Crystal; System; Method; Remark; E_c − ε(+1/0) [eV]; E_c − ε(0/−1) [eV]; ε(+1/0) − E_v [eV]; ε(0/−1) − E_v [eV]
substitutional N at the O site in amorphous InGaZnO4; former O site (originally 3 × Zn at 1.92/1.95/2.22 Å, 1 × In at 2.09 Å); HSE; "a learned potential made the glass; not checked against measurements, and a related check on crystals missed; a single hole may be bound too weakly; one site in one model"; 0.96; 0.56; 1.61; 2.01